formula  system  method  remark  energy of the initial state relative to the neutral dangling bond alone, H2 in the gas and an electron at the conduction edge of Si [eV]
a Si dangling bond (backed by two Si and one O) near the interface of SiO2 on Si(001) (model 3)  0.7 Å into the Si from interface 2, total charge -1, reaction: Si-H + H in a bond of the channel → bare Si + H2  HISS  one path at one site in one model; the bonds that change differ from those named; the same calculation in HSE06 missed its lab check  -0.04